1. amorphous InGaZnO4 (cooled at 270 K/ps), O atom (bonded to 1 In, 1 Ga and 1 Zn; 2.59 Å from the defect) at an O vacancy holding one H (charge +1; as H on metal; the missing O was bonded to 2 In and 2 Ga; nearest metals Ga at 1.9 Å, In at 2.2 Å, Ga at 2.6 Å, In at 2.8 Å and In at 3.5 Å): LAK on r2SCAN geometries (remark: such values missed their lab check; a learned potential made the glass) quadrupole coupling C_Q of ¹⁷O 5.35 MHz